First-principles data

Within DFT (r2SCAN), interstitial B in CdTe (in the lowest-energy configuration along its migration path) (remark: not checked against measurements) is found to have a relaxation volume (charge +3, Fermi level at the valence band top) of 62.2 Å³ and a relaxation volume (charge +3, Fermi level at the conduction band bottom) of 100.5 Å³.
Hf on Al's site next to Hf on Al's site in theta-Al2O3 (C2/m) (in its lowest form at each charge) was studied in DD-r2SCAN (remark: the pair may not be bound; not checked against measurements), where its relaxation volume (charge +2, Fermi level at the valence band top) equals 21.8 Å³, its relaxation volume (charge +2, Fermi level at the conduction band bottom) equals 36.3 Å³, its slope of the formation energy with tensile biaxial strain in the (001) plane (charge +2, Fermi level at the valence band top) equals -482 meV/% and its slope of the formation energy with tensile strain under uniaxial stress along [100] (charge +2, Fermi level at the valence band top) equals -103 meV/%.
Within hybrid DFT (HSE06), C substituting for N next to Ge substituting for Si in β-Si<sub>3</sub>N<sub>4</sub> (lowest-energy configuration for each charge state) (remark: not checked against measurements) is found to have a relaxation volume (charge +1, Fermi level at the valence band top) of 5.0 Å³, a relaxation volume (charge +1, Fermi level at the conduction band bottom) of 7.2 Å³, a slope of the formation energy with tensile biaxial strain in the (001) plane (charge +1, Fermi level at the valence band top) of -317 meV/%, a slope of the formation energy with tensile strain under uniaxial stress along [100] (charge +1, Fermi level at the valence band top, minimum over orientations) of -97 meV/% and a slope of the formation energy with tensile strain under uniaxial stress along [100] (charge +1, Fermi level at the valence band top, maximum over orientations) of -82 meV/%.
S substituting for N next to the N self-interstitial in GaN (lowest-energy configuration for each charge state) was studied in DD-r2SCAN (remark: the pair may not be bound; not checked against measurements), where its relaxation volume (charge +1, Fermi level at the valence band top) equals 20.6 Å³, its relaxation volume (charge +1, Fermi level at the conduction band bottom) equals 26.6 Å³, its slope of the formation energy with tensile biaxial strain in the (001) plane (charge +1, Fermi level at the valence band top) equals -440 meV/%, its slope of the formation energy with tensile strain under uniaxial stress along [100] (charge +1, Fermi level at the valence band top, minimum over orientations) equals -221 meV/% and its slope of the formation energy with tensile strain under uniaxial stress along [100] (charge +1, Fermi level at the valence band top, maximum over orientations) equals -67 meV/%.
C substituting for O next to the Ga self-interstitial in beta-Ga<sub>2</sub>O<sub>3</sub> (No. 12) (lowest-energy configuration for each charge state) was studied in DFT (r2SCAN) (remark: not checked against measurements), where its relaxation volume (charge +1, Fermi level at the valence band top) equals 21.3 Å³, its relaxation volume (charge +1, Fermi level at the conduction band bottom) equals 28.5 Å³, its slope of the formation energy with tensile biaxial strain in the (001) plane (charge +1, Fermi level at the valence band top) equals -294 meV/% and its slope of the formation energy with tensile strain under uniaxial stress along [100] (charge +1, Fermi level at the valence band top) equals -136 meV/%.
Within DFT (r2SCAN), C substituting for O next to P substituting for Si in quartz (SiO<sub>2</sub>) (No. 154) (lowest-energy configuration for each charge state) (remark: not checked against measurements) is found to have a relaxation volume (charge 0) of 1.3 Å³.
Within hybrid DFT (HSE06), Al on a lattice site next to N on a lattice site in cubic diamond (C) (lowest-energy configuration for each charge state) is found to have a relaxation volume (charge +1, Fermi level at the valence band top) of 9.3 Å³, a relaxation volume (charge +1, Fermi level at the conduction band bottom) of 10.1 Å³, a slope of the formation energy with tensile biaxial strain in the (001) plane (charge +1, Fermi level at the valence band top, minimum over orientations) of -516 meV/%, a slope of the formation energy with tensile biaxial strain in the (001) plane (charge +1, Fermi level at the valence band top, maximum over orientations) of -461 meV/%, a slope of the formation energy with tensile strain under uniaxial stress along [110] (charge +1, Fermi level at the valence band top, minimum over orientations) of -278 meV/% and a slope of the formation energy with tensile strain under uniaxial stress along [110] (charge +1, Fermi level at the valence band top, maximum over orientations) of -207 meV/%.
Within DFT (r2SCAN), interstitial C in InP (in the lowest-energy configuration along its migration path) (remark: a rival form or path lies close; this method missed its lab check) is found to have a relaxation volume (charge +2, Fermi level at the valence band top) of 24.3 Å³ and a relaxation volume (charge +2, Fermi level at the conduction band bottom) of 51.6 Å³.